| compound | symmetry | system | functional | remark | result |
|---|---|---|---|---|---|
| a-La2Si2O7 | - | one triplet O2 molecule, at one cell's lowest site, centred 2.81 Å from the nearest atom of the undisturbed glass, closest contact O to O 2.65 Å | PBE0-D3(BJ) on r2SCAN+rVV10 geometries | not checked against measurements; a learned potential made the glass; the search can miss sites where the gas takes an electron or reacts | solution energy (from the free gas, negative if bound) -0.05 eV |
| gallium monoselenide (GaSe) | #194 | decohesion between adjacent (0001) planes, β-GaS-type structure, cut between atomic planes 3.31 Å apart, with Se outermost on both sides | r2SCAN+rVV10 | not checked against measurements | relaxed work of separation (both faces together, in the 1×1 cell) 0.243 J/m²; rigid work of separation (both faces together, unrelaxed) 0.243 J/m²; peak traction (in rigid separation) 1.14 GPa; opening at the peak traction 0.8 Å |
| elementary step SiCl3N(CH3)2* → N(CH3)2* + SiCl3* over (Ni,Si)-terminated NiSi(010) indexed with b < a < c | - | - | optB88-vdW//rev-vdW-DF2 | not checked against measurements | reaction energy (each species adsorbed separately) -0.93 eV |
| a 4-atom Ag cluster on β-Si3N4(10-10) with 4.5 NH2 and 4.5 NH per nm² | - | lowest flat-lying form | r2SCAN+rVV10 | - | shortest Ag-Ag distance within the cluster 2.71 Å; shortest distance to a surface N atom 2.28 Å; net Bader charge on the cluster -0.09 e; net Hirshfeld spin moment on the cluster 0.0 μB; adhesion energy against the free cluster frozen in this shape (positive if bound) 2.96 eV |
| bimolecular gas-phase abstraction step CF3 + RhH(CO)4 → CHF3 + Rh(CO)4 | - | - | transition-state theory with Eckart tunneling on r2SCAN-D4//ωB97X-D3(BJ) | not checked against measurements; overstated, as the saddle lies below the reactants | log10 of the rate constant in cm³ molecule⁻¹ s⁻¹ (100 °C, high-pressure limit) -12.9; log10 of the rate constant in cm³ molecule⁻¹ s⁻¹ (200 °C, high-pressure limit) -13.2; log10 of the rate constant in cm³ molecule⁻¹ s⁻¹ (300 °C, high-pressure limit) -13.3; log10 of the rate constant in cm³ molecule⁻¹ s⁻¹ (400 °C, high-pressure limit) -13.4 |
| solid C18H45B3N6 (SMILES CC(C)N(B1NB(N(C(C)C)C(C)C)NB(N(C(C)C)C(C)C)N1)C(C)C) | - | molecular crystal, space group Cc, 2 formula units per primitive cell | rev-vdW-DF2 | this method missed its lab check on differences between like compounds; this functional's sublimation energies depend on the pseudopotentials | static sublimation energy (no vibrations) 140.9 kJ/mol; sublimation enthalpy at 298 K 138.6 kJ/mol; energy to separate the crystal into unrelaxed molecules 146.0 kJ/mol; energy change of a free molecule on relaxing from its shape in the crystal -5.1 kJ/mol |
| 4H-SiC | P63mc | Mg on Si's site next to P on Si's site, 4H polytype, charge 0, spin 1/2, on the quasi-cubic site of Si and the quasi-cubic site of Si, about C1 symmetry, nucleus: Si with 4 C at 1.85 to 1.89 Å, 1.85 Å from the atom with the most spin | DD-PBE0 on HSE06 geometries | the isotropic part lacks core polarization | isotropic ²⁹Si hyperfine coupling a 25.4 MHz; axial ²⁹Si hyperfine coupling b (A∥ = a + 2b) 0.36 MHz |
| (10-10) face of AlN, otherwise bare | - | reaction NH3(g) + Cl* → NH2* + HCl(g) (exchange with a surface group; the molecule's H atom bonds to the surface group's Cl atom, and the rest of the molecule stays on the surface) at a surface Al atom, a neighbouring N bears H, 1.23 nm² cell | RPBE//r2SCAN+rVV10 | not checked against measurements | adsorption energy before reaction (negative if bound) -1.54 eV; reaction energy (from the separated reactants to the separated products) 1.35 eV; reaction energy (from the separated reactants to the adsorbed products, before desorption) 1.02 eV; desorption energy of the gaseous product 0.33 eV |
| 4-atom Nb cluster adsorbed on Si(111) whose top Si atoms each carry one CH3 | - | lowest form found, unreacted with the surface | r2SCAN+rVV10 | this method missed its lab check; an atom lies within the surface; includes the cost of raising sunken adatoms to the surface; rests on an intact structure that is metastable against reacting with the surface | binding energy per atom against isolated adatoms (positive if bound) 0.44 eV; energy to detach one atom as an isolated adatom 1.86 eV |
| bromine-doped CdTe (F-43m) with a dopant concentration of 4.5×10²⁰ atoms/cm³ (3.12% of the tellurium replaced) | - | periodic array of neutral dopants, at the undoped r2SCAN+rVV10 lattice, no spin-orbit coupling | DFT-r2SCAN | not checked against measurements; the sampled k-points may miss some valleys | Fermi level above the conduction band edge (undoped host with as many electrons in jellium) 1.006 eV |
| a-In-Zn-O (cation ratio In:Zn = 5:1) | - | O atom (neighbours Zn at 1.94 Å (which has 4 O), Zn at 1.98 Å (4 O), In at 2.21 Å (6 O), In at 2.26 Å (5 O); 2.57 Å from the defect) at interstitial H (charge -1; as H on metal; nearest metals Zn at 1.7 Å, In at 2.0 Å, Zn at 2.5 Å, Zn at 3.2 Å and In at 3.3 Å) | HSE06 ΔSCF on r2SCAN geometries | not checked against measurements; a learned potential made the glass; usually not the lowest form at this charge; without the cell's charged background, about 0.2 eV higher per unit of positive charge | core-level O 1s binding-energy shift (relative to its element's mean in the defect-free film) -0.30 eV |
| defect complex of C_O and H near the interface of amorphous HfO2 on amorphous InGaZn4O7 | - | 3.7 Å into the amorphous InGaZn4O7 from interface 1 | DFT-r2SCAN | one site in one model; includes a wider rearrangement of the stack; an unsure charge correction; the passivant doesn't stay bonded at the defect; not checked against measurements | binding energy (positive if bound) relative to interstitial H 5.8 Å into the amorphous InGaZn4O7 (Fermi level at the VBM of amorphous InGaZn4O7) 0.24 eV; binding energy (positive if bound) relative to interstitial H 5.8 Å into the amorphous InGaZn4O7 (Fermi level at the CBM of amorphous InGaZn4O7) 0.24 eV |